Calculated properties

Rb2AgRhH6 (P-3m1), -3% biaxial strain in the (0001) plane by HSE12s → calculated band gap 3.5 eV